Simulation summary

Crystal; Case; Method; Remark; Result
heavily Ga-doped diamond (Fd-3m, doping concentration 2.8 × 10²¹ cm⁻³, 1.56% of C lattice sites); neutral impurities periodically arranged on sites of -43m symmetry, cell dimensions from r2SCAN for the undoped crystal; r2SCAN; not checked against measurements; "mean nearest-neighbor distance of Ga 1.782 Å; displacement of Ga from the lattice site 0.00 Å; mean nearest-neighbor distance of the replaced atom in the undoped host 1.541 Å"
wurtzite CdS (P63mc) with Ga on 6.25% of the Cd sites (1.2×10²¹ cm⁻³); periodic array of neutral dopants, at the undoped r2SCAN+rVV10 lattice, site symmetry 3m; r2SCAN; not checked against measurements; "mean nearest-neighbor distance of Ga 2.370 Å; shortest nearest-neighbor distance of Ga 2.365 Å; longest nearest-neighbor distance of Ga 2.372 Å; displacement of Ga from the lattice site 0.01 Å; mean nearest-neighbor distance of the replaced atom in the undoped host 2.534 Å"